Computed values

## wurtzite AlN in P63mc, Ir on Al's site, charge 0, spin 1, about C3v symmetry, nucleus: N with 3 Al at 1.85 to 1.88 Å and 1 Ir at 2.07 Å, 2.07 Å from the atom with the most spin, mean of 3 alike
PBEsol on HSE06 geometries results
isotropic ¹⁴N hyperfine coupling a: 4.74 MHz
axial ¹⁴N hyperfine coupling b (A∥ = a + 2b): -2.32 MHz
quadrupole coupling eQVzz/h of ¹⁴N: 1.97 MHz
net spin on the atom (in its Voronoi cell): 0.190 electrons

## α-quartz GeO$_{2}$ in P3$_{1}$21, no. 152, nitrogen substituting for oxygen complexed with yttrium substituting for germanium, charge +1, spin 1/2, about C1 symmetry, nucleus: N with 1 O at 1.33 Å, 1 Ge at 1.89 Å and 1 Y at 2.37 Å, part of the defect and with the most spin
PBEsol on HSE06 geometries results
remark: a lower, rearranged state exists
isotropic ¹⁴N hyperfine coupling a: 15.8 MHz
axial ¹⁴N hyperfine coupling b (A∥ = a + 2b): 32.0 MHz
net spin on the atom (in its Voronoi cell): 0.632 electrons

## cubic BN, silicon substituting for boron complexed with silicon substituting for boron, charge +1, spin 1/2, about C2v symmetry, nucleus: N with 4 B at 1.53 to 1.57 Å, 3.92 Å from the atom with the most spin, mean of 2 alike
HSE06 results
isotropic ¹⁴N hyperfine coupling a: 6.81 MHz
axial ¹⁴N hyperfine coupling b (A∥ = a + 2b): 0.31 MHz
quadrupole coupling eQVzz/h of ¹⁴N: -0.27 MHz
field-gradient asymmetry η: 0.49
net spin on the atom (in its Voronoi cell): 0.006 electrons
net s spin on the atom (in its PAW sphere): 0.002 electrons

## beta-Si$_{3}$N$_{4}$, carbon substituting for silicon complexed with hafnium substituting for silicon, charge -3, spin 1/2, about C1 symmetry, nucleus: N with 1 C at 1.42 Å and 2 Si at 1.70 to 1.72 Å, 1.42 Å from the atom with the most spin
PBEsol on HSE06 geometries results
isotropic ¹⁴N hyperfine coupling a: 4.72 MHz
axial ¹⁴N hyperfine coupling b (A∥ = a + 2b): 2.22 MHz
quadrupole coupling eQVzz/h of ¹⁴N: -2.58 MHz
net spin on the atom (in its Voronoi cell): 0.052 electrons

## wurtzite GaN in P6$_{3}$mc, no. 186, iron substituting for gallium complexed with a nitrogen self-interstitial, charge +2, spin 2, about C1 symmetry, nucleus: N with 1 Fe at 1.93 Å and 3 Ga at 1.96 Å, 1.93 Å from the atom with the most spin
PBEsol on HSE06 geometries results
remark: may be spin-contaminated
isotropic ¹⁴N hyperfine coupling a: 4.20 MHz
axial ¹⁴N hyperfine coupling b (A∥ = a + 2b): 1.04 MHz
quadrupole coupling eQVzz/h of ¹⁴N: -0.68 MHz
net spin on the atom (in its Voronoi cell): 0.231 electrons

## sinoite (Si$_{2}$N$_{2}$O), nickel substituting for silicon, charge 0, spin 2, about C1 symmetry, nucleus: N with 2 Si at 1.69 Å and 1 Ni at 1.85 Å, 1.85 Å from the atom with the most spin
PBEsol on HSE06 geometries results
isotropic ¹⁴N hyperfine coupling a: 9.13 MHz
axial ¹⁴N hyperfine coupling b (A∥ = a + 2b): -2.21 MHz
quadrupole coupling eQVzz/h of ¹⁴N: -0.86 MHz
net spin on the atom (in its Voronoi cell): 0.357 electrons

## 4H-SiC in P63mc, S on C's site next to interstitial N, 4H polytype, charge 0, spin 1/2, on the hexagonal site of C, about C1 symmetry, nucleus: N with 1 S at 1.59 Å and 2 Si at 1.71 to 1.73 Å, part of the defect, 3.07 Å from the atom with the most spin
DD-PBE0 on HSE06 geometries results
remark: this charge is never the stable one
isotropic ¹⁴N hyperfine coupling a: 0.73 MHz
axial ¹⁴N hyperfine coupling b (A∥ = a + 2b): 0.07 MHz
net spin on the atom (in its Voronoi cell): 0.001 electrons